Simulation summary

Crystal; System; Functional; Remark; Conduction band minimum below the vacuum level [eV]
W2S3Se; sheet, +2% biaxial strain in its plane; DFT (PBE); doubtful; 4.31
ZrHfSeS3O2; 2D sheet, ε_biax = +1% in plane; DFT-LDA; doubtful; 4.31
MoO3 (molybdic anhydride); 2D sheet, ε_biax = +1% in plane; DFT (r2SCAN); -; 6.60
Sc2Bi2SeTe5; 2D sheet; DFT (PBEsol); doubtful; 4.34
Bi2Sb2SeTe5; 2D sheet, uniaxial strain of +3% parallel to the shortest primitive vector, no Poisson relaxation; HSE06+D3(BJ); -; 4.61
WMoTe4; sheet; DFT (PBE); -; 3.72
InSe (indium(II) selenide); 2D sheet, ε_biax = +0.5% in plane; vdW-DF-cx; -; 4.50
MoWSe4; 2D sheet; HSEsol; -; 3.70
PtSe2 (platinum(IV) selenide); 2D sheet; hybrid DFT (HSE06); -; 4.20
PbO; sheet, +1% biaxial strain in its plane; DFT-LDA; -; 2.41
GeSb2S4; 2D sheet; rev-vdW-DF2; doubtful; 5.15
TaReSe4; sheet; DFT-LDA; -; 4.23
Al2SeS; 2D sheet; hybrid DFT (HSE06); doubtful; 3.79
BiBr3 (bismuth(III) bromide); 2D sheet; DFT (PBE); -; 4.32
BiSbTe3; 2D sheet; HSE06@PBE; -; 4.29
WSSe; 2D sheet; DFT (r2SCAN); -; 3.84